First-principles data

When orthorhombic Zr3BN (Cmcm) is calculated with r²SCAN, the calculated density is 6.60 g/cm³, the ΔE vs. competing phases is 74 meV per atom, the cohesive energy per atom is 6.68 eV atom⁻¹ and the Fermi-level density of states is 0.54 per eV per atom.

When the hydrogen interstitial in tetragonal Li2YPd2 (P4/mmm) is calculated with r²SCAN, the interstitial hydrogen binding energy is 0.36 eV, the change in cell volume induced by one extra hydrogen atom is 4.3 Å3 and the change in the cell's net magnetic moment due to a single hydrogen interstitial is 0.00 μ_B.

When orthorhombic TiSi2 (Immm) is calculated with r²SCAN, the calculated density is 4.13 g/cm³, the cohesive energy per atom is 5.02 eV atom⁻¹ and the Fermi-level density of states is 0.406 per eV per atom. Measurements on TiSi2 (Fddd) find a density of 4.043 g/cm³.

We ran r²SCAN on zinc-blende InAs (F-43m) and found that its formation energy is -0.39 eV atom⁻¹. Experiment gives it a formation enthalpy of -58.6 kJ/mol (298 K).

We ran r²SCAN on monoclinic Tl2TaF7 (P21/c) and found that its formation energy is -2.97 eV atom⁻¹.

When Sr2RuO4 (Pbam) is calculated with r²SCAN, with faces that a learned potential relaxed and DFT didn't, the 5 nm particle formation energy from slabs optimized with a machine learning potential rather than DFT is -2.155 eV atom⁻¹.

We ran the study of doping limits (r²SCAN+rVV10, against HSE06's band edges) on rhombohedral KLaTe2 (R-3m) and found that its p-type Fermi-level pinning energy above the valence-band maximum is 0.28 eV, its upper limit of the Fermi level under n-type doping, measured down from the CBM is -0.45 eV and its max(n-type doping limit below CBM, p-type doping limit above VBM) is 0.28 eV.

We ran r²SCAN on tetragonal CsCaPO4 (I-4) and found that its calculated density is 3.06 g/cm³, its ΔE vs. competing phases is 106 meV per atom and its cohesive energy per atom is 5.24 eV atom⁻¹.

We ran r²SCAN+rVV10 on the (21-30) surface of AuRhS2 (P63/mmc) and found that its surface energy γ is 1.03 J m⁻².

We ran r²SCAN on the (011) facet of monoclinic La2CoHfO6 (P21/c) and found that its E_ads of H2O (this calculation's functional) is -0.91 eV.

We ran r²SCAN on Hf2Zr2C2O2N (R-3m) and found that its formation energy is -2.08 eV atom⁻¹.

We ran r²SCAN on tetragonal Be2PI (I-42d) and found that its formation energy is -0.35 eV atom⁻¹.

We ran r²SCAN on ScTi2Ni4Pd5 (P4/mmm) and found that its B0 is 186 GPa.

When monoclinic Ag4Hg4V3O12(PO4) (C2) is calculated with r²SCAN, the volume per atom is 14.2 Å³/atom.

We ran r²SCAN on orthorhombic Pt2B (Pnnm) and found that its calculated density is 16.95 g/cm³, its ΔE vs. competing phases is -42 meV per atom, its cohesive energy per atom is 6.14 eV atom⁻¹ and its Fermi-level density of states is 0.20 per eV per atom.

When Ag2Hg2SiSe3S2 (C2) is calculated with G0W0 with spin-orbit coupling, the calculated band gap is 1.29 eV.

We ran r²SCAN on monoclinic WSi2 (C2/m) and found that its magnetization M is 0.00 Bohr magnetons per atom.

When monoclinic Na2Sr3(O2)4 (C2/c) is calculated with the Bethe-Salpeter equation (on r²SCAN's bands), the S1 exciton binding energy (BSE) is 2.203 eV, the splitting between the lowest singlet and the first non-dark singlet is 13 meV and the singlet–triplet energy gap ΔEST is 1035.5 meV.

When Cd2Ir2O7 pyrochlore is calculated with r²SCAN, the modulus of rigidity is 86 GPa and the elastic modulus is 225 GPa.

We ran r²SCAN on Ta2Co2GeSi (P21/m) and found that its magnetization M is 0.00 Bohr magnetons per atom.

When the (31-1) facet of monoclinic Na2LuScO4 (C2/m) is calculated with r²SCAN+rVV10, the valence band maximum below the vacuum level is 4.66 eV.

When orthorhombic NbTcO4 (Pbcn) is calculated with r²SCAN, the calculated band gap is 0.00 eV.

When tetragonal Ta2Se (P4/nmm) is calculated with r²SCAN+rVV10, the energy per unit area required to peel a layer from the bulk is 34.3 meV/Å^2.

When orthorhombic Cs3NbTe4 (Pnma) is calculated with the study of doping limits (r²SCAN, against HSE06's band edges), the upper limit of the Fermi level under n-type doping, measured down from the CBM is -0.37 eV.

We ran r²SCAN+rVV10 on orthorhombic Cs2AgVTe4 (Fddd) and found that its calculated density is 5.02 g/cm³, its ΔE vs. competing phases is 22 meV per atom and its cohesive energy per atom is 3.21 eV atom⁻¹.

We ran r²SCAN on the hydrogen interstitial in hexagonal VMnSi4 (P6422) and found that its interstitial hydrogen binding energy is -1.75 eV, its change in cell volume induced by one extra hydrogen atom is 4.4 Å3 and its change in the cell's net magnetic moment due to a single hydrogen interstitial is 1 μ_B.

When rhombohedral Cr5O12 (R-3) is calculated with r²SCAN+U, the magnetization M is 0.00 Bohr magnetons per atom.

We ran r²SCAN+rVV10 on orthorhombic Y4AlSe2 (Cmcm) and found that its formation energy is -1.29 eV atom⁻¹.

When the (001) facet of tetragonal NbMoC (P4/nmm) (slab: large) is calculated with the study of adsorption in BEEF-vdW (on RPBE's structures), the BEEF-vdW ensemble uncertainty in the H adsorption energy is 0.12 eV, the BEEF-vdW ensemble uncertainty in the S adsorption energy is 0.12 eV and the Bayesian error estimate (BEEF-vdW) for the difference in hydrogen and sulfur adsorption energies is 0.16 eV.

When trigonal Pt3Rh4Se13 (P-3) is calculated with r²SCAN+rVV10, the B0 is 68 GPa.

We ran r²SCAN+rVV10 on triclinic Na8Au2Te5Cl30 (P-1) and found that its volume per atom is 26.6 Å³/atom.

We ran r²SCAN+rVV10 on the (10-1) surface of InGa3Se5 (C2) and found that its surface energy γ is 0.46 J m⁻².